We ran MACE-MPA-0 (machine-learned potential) on tetragonal HfTa3In8 (space group I4/mmm) and found that its formation energy is 0.09 eV/atom.

We ran DFT-PBEsol on cubic Na3PSe4 (space group I-43m) and found that its formation energy is -0.74 eV/atom.

When cubic MgScPtZn (space group F-43m) is calculated with DFT-r2SCAN, the formation energy is -0.77 eV/atom.

We ran DFT-r2SCAN on rhombohedral ordered Mg0.2Cd0.8Te (space group R3m) and found that its formation energy is -0.67 eV/atom.